crystal & symmetry & functional & result \\
\hline
C14H14O2Se2 & P-1, No. 2 & r2SCAN + SOC & hole-band spin splitting 0.00 meV; valence-band spin-splitting strength α_v 0.00 eV Å; spin splitting of the conduction band 0.00 meV; spin-splitting coefficient α_CB 0.00 eV Å \\
K2GeBr4 & Fdd2, No. 43 & r2SCAN+rVV10 shifted to the HSE06 gap & refractive index extrapolated to infinite wavelength 1.88; optical permittivity ε_opt 3.53; index of refraction n for 589 nm light 1.95; zero-frequency electronic birefringence Δn(0) 0.069; birefringence value (Δn) at λ = 589 nm 0.083; Abbe coefficient 18 \\
CaMgRh & Imma, No. 74 & r2SCAN meta-GGA & principal component of the electric field gradient at the calcium site -0.15 ×10²¹ V/m²; electric field gradient asymmetry η at the calcium nucleus 0.36; magnitude of C_Q(Ca) 0.144 MHz; highest zero-field quadrupole resonance frequency of the Ca nuclei 0.030 MHz; principal component of the electric field gradient at the magnesium site -2.58 ×10²¹ V/m²; electric field gradient asymmetry η at the magnesium nucleus 0.78 \\
AlTa6C3S6 & C2/m & r2SCAN meta-GGA & imaginary part of the interband dielectric function at 3 eV 13; imaginary part of the interband dielectric function at 5 eV 10 \\
K2BaCdBiSb & Pmc21, No. 26 & r2SCAN+rVV10 shifted to the HSE06 gap & theoretical energy difference ΔE (absorption onset minus band gap) 0.10 eV; direct absorption onset at α = 10 μm⁻¹ 1.62 eV; direct optical absorption coefficient α at λ = 589 nm 31 per μm; ideal PCE at 0.5 μm absorber thickness (direct transitions only) 10.8 % \\
Li2Ca2Si5O13 & P-1, No. 2 & r2SCAN meta-GGA & per-atom electron population of the occupied Si(3p) states 0.9; Si 3p-band center vs. VBM (occupied states) -4.45 eV; per-atom electron population of the occupied O(2p) states 5.2; O 2p-band center vs. VBM (occupied states) -2.50 eV \\
Tl2HBr3 & C2/c & r2SCAN+rVV10 & energy spacing of the two uppermost valence bands 0.23 eV \\
C10H10ClN3O2S & P-1, No. 2 & r2SCAN+rVV10 & V/N 10.2 Å³ per atom \\
SrAu9In2 & R-3m, No. 166 & r2SCAN meta-GGA & magnitude of C_Q(In) 16.5 MHz; highest zero-field quadrupole resonance frequency of the In nuclei 2.74 MHz \\
LaPt10Bi & Pmmm, No. 47 & r2SCAN meta-GGA & imaginary part of the interband dielectric function at 3 eV 16; imaginary part of the interband dielectric function at 5 eV 6.6 \\
Sr2Pd3PtGe4 & P-4m2 & r2SCAN meta-GGA & width of the energy range where the principal components of Re ε differ in sign 0.00 eV; average interband ε₂ between 800 and 2500 nm 38 \\
Rh2Pt3Cu & P4/mmm, No. 123 & r2SCAN meta-GGA & incompressibility 245 GPa \\
Ca2ZnZrS5 & Cmc21 & r2SCAN meta-GGA & V/N 21.5 Å³ per atom \\
KAgPuCl6 & P-31c & r2SCAN+U & magnetization 0.16 T \\
LaRh6Si4 & P-6m2, No. 187 & r2SCAN meta-GGA & La 5d PDOS at E_F (states/eV/La atom) 0.34; La 4f PDOS at E_F (states/eV/La atom) 0.043; Rh 4d PDOS at E_F (states/eV/Rh atom) 0.35; Si 3p PDOS at E_F (states/eV/Si atom) 0.14 \\
Li5Ce5Si4N12 & P-4b2, No. 117 & r2SCAN meta-GGA & principal component of the electric field gradient at the silicon site -1.90 ×10²¹ V/m²; electric field gradient asymmetry η at the silicon nucleus 0.27 \\